Calculated properties

Crystal, Method, Valence-band edge of the film above that of the substrate [eV], Conduction-band edge of the film above that of the substrate [eV]
film of cubic gallium arsenide (110) on β-ZrMo2O8(001), r2SCAN+rVV10 with HSE06 band edges, 4.02, 0.993
F-43m InP(110) on Ia-3 La2O3(110), r2SCAN+rVV10 with HSE06 band edges, 2.43, -1.10
"film of ilmenite-type calcium stannate (10-14) on tetragonal K2HgO2(001), fit 2", r2SCAN+rVV10 with HSE06 band edges, -1.97, -0.458
"film of rock-salt cadmium oxide (100) on titanium dioxide (100) [P4_2/mnm], fit 2", r2SCAN+rVV10 with HSE06 band edges, 2.05, -0.449
"Fm-3m BaF2(110) on R-3m RbLaS2(10-14), fit 2", r2SCAN+rVV10 with HSE06 band edges, -4.23, 1.18
film of cubic rubidium hexachlorotellurate (100) on orthorhombic LiC(011), r2SCAN+rVV10 with HSE06 band edges, 0.372, -1.20
C2/m MgV2O6(201) on P63/mmc K3Sb(0001), r2SCAN+rVV10 with HSE06 band edges, -3.34, -0.231
film of rhombohedral Ba3W2O9(11-20) on tetragonal germanium dioxide (100), r2SCAN+rVV10 with HSE06 band edges, 3.12, 4.30
film of cubic iridium triphosphide (110) on tetragonal copper gallium diselenide (110), r2SCAN+rVV10 with HSE06 band edges, 1.21, 0.538
I-4 ZnAl2Se4(100) on Pm-3m SrTiO3(100), r2SCAN+rVV10 with HSE06 band edges, -2.22, -2.32
Pm-3m SrZrO3(100) on I4mm BaSrTi2O6(110) [perovskite (100)], r2SCAN+rVV10 with HSE06 band edges, -0.140, 1.40
Pmc21 AlInN2(010) [wurtzite (10-10)] on C2/m Ga2O3(100), r2SCAN+rVV10 with HSE06 band edges, 1.78, 0.131